We ran DFT-PBE on EuPdPtAs2 (P4/nmm) (-3% biaxial strain in the (001) plane) and found that its strain normal to the (001) plane is 4.657 %. We ran DFT-PBEsol on LaLuAl$_2$O$_6$ (I$\bar{4}$2m, No. 121) (-2% (001) biaxial strain) and found that its strain normal to the (001) plane is 1.542 %. When CdZn4Te5 (I-4m2) (+1.5% biaxial strain in the (001) plane) is calculated with DFT-PBE, the strain normal to the (001) plane is -1.684 %. When Ba3HfSn2O9 (P4/mmm) (-2% biaxial strain in the (001) plane) is calculated with DFT-r2SCAN, the strain normal to the (001) plane is 1.258 %. When LaMnGa2 (P4/mmm) (+2.4% biaxial strain in the (001) plane) is calculated with DFT-PBEsol, the strain normal to the (001) plane is -1.583 %. When ordered Cd$_{0.2}$Zn$_{0.8}$Se (I$\bar{4}$m2, No. 119) (+2.4% (001) biaxial strain) is calculated with DFT-PBE, the strain normal to the (001) plane is -2.858 %. When RbCaInP2 (P-4m2) (-1.2% biaxial strain in the (001) plane) is calculated with DFT-PBEsol, the strain normal to the (001) plane is 0.680 %. When Pb$_2$AlNbO$_6$ (P4/mmm, No. 123) (+1% (001) biaxial strain) is calculated with DFT-PBE, the strain normal to the (001) plane is -0.829 %. We ran DFT-PBE on HfZr3O8 (P-4m2) (-1.5% biaxial strain in the (001) plane) and found that its strain normal to the (001) plane is 0.699 %. When aluminium orthophosphate (I$\bar{4}$, No. 82) (-1% (001) biaxial strain) is calculated with DFT-r2SCAN, the strain normal to the (001) plane is 0.456 %. We ran DFT-PBEsol on In3GaAl2Sb6 (P-4m2) (+2% biaxial strain in the (001) plane) and found that its strain normal to the (001) plane is -2.204 %. When MnFe6Co (P4/mmm) (-1.5% biaxial strain in the (001) plane) is calculated with DFT-PBE, the strain normal to the (001) plane is 1.735 %.